Simulation summary

We ran r2SCAN on HSE06 geometries on substitutional Cr (CrSi) in diamond cubic Si (charge -1, spin 3/2, about C3v symmetry, nucleus: Cr with 4 Si at 2.43 Å, part of the defect and with the most spin) (remark: not checked against measurements) and found that its quadrupole coupling eQVzz/h of ⁵³Cr is 30.8 MHz.
We ran DFT-PBEsol on randomly placed Al atoms on Ru sites in RuAl (Pm-3m) (11.8 per 100 lattice sites, or 24% of the Ru sites) and found that its density is 6.73 g/cm³ and its volume change from the perfect crystal with as many sites (uncertain by 0.5 points or more) is 3.4 %.